DFT results

When substitutional defect Ta_Hf in an unsupported 1T-HfSe2 sheet one monolayer thick is calculated with r2SCAN+rVV10 (remark: such values missed their lab check), the (+1/0) donor level above the valence band is 0.54 eV, the donor ionization energy (+1/0) is 0.41 eV, the defect level ε(+1/0) with respect to the vacuum level is -5.36 eV, the acceptor ionization energy (0/-1) is 0.94 eV, the (0/-1) acceptor level below the conduction band is 0.01 eV and the defect level ε(0/-1) with respect to the vacuum level is -4.96 eV.
When GaN (P63mc) is measured, the defect level above the valence band is 1.8 eV (for Mn, acceptor ionization energy) and the defect level below the conduction band is 1.9 eV (film, for Mn, acceptor, optical threshold, approximate, optical absorption). We ran r2SCAN on Mn_Ga in wurtzite GaN (P6_3mc) (overall spin moment 4 μB when the defect charge is 0, 5 μB when it is -1) (remark: this method missed its lab check) and found that its acceptor ionization energy (0/-1) is 1.42 eV and its (0/-1) acceptor level below the conduction band is 0.94 eV.
We ran HISS on As_O in monoclinic Ga2O3 (on O bonded to 4 Ga at 2.01 Å on average, magnetization 0 μB per cell at charge +5 and 1 μB per cell at charge +4) (remark: it has rearranged away from the named sites; the same atoms are lower as another defect; one charge is never the lowest (negative U); an unsure charge correction; this method missed its lab check) and found that its (+5/+4) transition level above the valence band is 3.08 eV and its (+5/+4) transition level below the conduction band is 2.31 eV.
We ran G0W0 from r2SCAN + r2SCAN+rVV10 relaxation energies on interstitial Co in 3R-MoS2 (R3m) (remark: a lower state may be missing; less sure for a partly filled d or f shell; a charge may not be stable; not converged with the cell's size; not checked against measurements) and found that its acceptor ionization energy (0/-1) is 0.83 eV.
When W_Si in 4H-SiC (Si(k) site, total magnetization 0 μ_B (q = +2) and 1 μ_B (q = +1)) is calculated with r2SCAN (remark: this method missed its lab check), the (+2/+1) double donor level above the valence band is 0.76 eV and the (+2/+1) double donor level below the conduction band is 1.85 eV.
When Ag on Zr's site in ZrO2 (P42/nmc) is calculated with DD-RSH-CAM (remark: less sure for a partly filled d or f shell), the (+1/0) donor level above the valence band is 1.51 eV, the donor ionization energy (+1/0) is 5.16 eV, the (-2/-3) triple acceptor level above the valence band is 2.74 eV and the (-2/-3) triple acceptor level below the conduction band is 3.92 eV.
We ran HSE06 on Bi_W in 2H-WS2 (P6_3/mmc) (remark: not converged with the cell's size; spin-orbit coupling matters here, and is left out; a lower state may be missing; this method missed its lab check) and found that its acceptor ionization energy (0/-1) is 0.28 eV and its (0/-1) acceptor level below the conduction band is 1.31 eV.
We ran DD-RSH-CAM on Cl_O in A-type La2O3 (site 1a, local environment La: 6, O: 6, mean bond length at the site 2.94 Å) (remark: r2SCAN misplaces the host's 4f levels; a less sure level; may be too shallow; the host's gap may be too wide; this method missed its lab check) and found that its (+1/0) donor level above the valence band is 5.55 eV and its donor ionization energy (+1/0) is 0.73 eV.
We ran r2SCAN on interstitial Cu in amorphous LaAlO3 (ensemble mean over amorphous models, lowest-energy site in each) (remark: not checked against measurements; a learned potential made the glass) and found that its (+2/+1) double donor level above the valence band is 1.34 eV and its (+1/-1) transition level above the valence band is 3.23 eV.
When Al on Pb's site in Pb2ZrTiO6 (R3m) (on the 3a site with 9 O neighbours at a mean 2.77 Å) is calculated with HSE06 (remark: the host's gap is unsure; not checked against measurements), the (+1/0) donor level above the valence band is 3.06 eV and the donor ionization energy (+1/0) is 0.87 eV.
We ran DD-RSH-CAM on Na_In in indium aluminum nitride InAl7N8 (Cm) (atomically ordered alloy) and found that its (-1/-2) double acceptor level above the valence band is 2.59 eV and its (-1/-2) double acceptor level below the conduction band is 2.64 eV.
When free-standing 2H-MoTe2 monolayer with an adsorbed Cr atom is calculated with dielectric-dependent range-separated hybrid r2SCAN (remark: the defect holds the carrier little better than the perfect sheet does; the same atoms are lower as another defect; such values missed their lab check), the acceptor ionization energy (0/-1) is 1.98 eV, the (0/-1) acceptor level below the conduction band is -0.07 eV and the defect level ε(0/-1) with respect to the vacuum level is -3.42 eV.